DFT results

With PBE, we obtain for BaCaO₆Ru₂ (No. 225) (remark: doubtful: the cell and its end members may not have kept one structure) an energy of mixing from BaRuO3 and CaRuO3 in the Pm-3m structure of 13.47 meV/atom.